MgSc2Se(11-20) surface (R-3m, #166), 3.6 Å slab | r2SCAN+D3(BJ)-ATM | γ_surf: 1.15 J m⁻²